DFT results

Within r²SCAN ΔSCF on r²SCAN+rVV10 geometries, a C atom (bonded to 3 H and Al; one of 5 alike) of intact adsorbed Al2Me6 on α-cristobalite SiO₂(101) surface with 4.9 single silanol groups per nm² (coverage 0.61 per nm²) (remark: its lab check passed, but had no case like this; partly dissociated, with a bond stretched by over 18%) is found to have a core-level C 1s binding energy (from the vacuum level of the adsorbate-free surface, calibrated to one measured line) of 288.71 eV.
Within r²SCAN ΔSCF on r²SCAN+rVV10 geometries, a C atom (bonded to F and 2 C; one of 2 alike) of intact adsorbed hexafluorobutadiene on Mo(110)-(2×1) with 0.5 ML of O in threefold hollow sites (coverage 0.89 per nm²) (remark: its lab check passed, but had no case like this; a bond of the surface opens) is found to have a core-level C 1s binding energy (from the Fermi level, calibrated to one measured line) of 286.24 eV.
Within r²SCAN ΔSCF on r²SCAN+rVV10 geometries, a C atom (bonded to H, 2 C and Co; one of 5 alike) of intact adsorbed CoCp(CO)2 on bare C54-TiSi2(001) (coverage 0.64 per nm²) (remark: its lab check passed, but had no case like this; the thin slab distorts; the surface is metastable, as it has a lower form; at best metastable, as a reacted form is lower; a bond of the surface opens) is found to have a core-level C 1s binding energy (from the Fermi level, calibrated to one measured line) of 284.88 eV.
A C atom (bonded to H and 2 N; C-N 1.33 Å) of intact adsorbed 1,2,4-triazole on OH-terminated m-HfO₂(1̄11) (terminal OH: 2.3 nm⁻², bridging OH: 2.3 nm⁻²) (coverage 0.76 per nm²) was studied in HSE06 ΔSCF on r²SCAN+rVV10 geometries (remark: its lab check passed, but had no case like this), where its core-level C 1s binding energy (from the vacuum level of the adsorbate-free surface, calibrated to one measured line) equals 292.23 eV.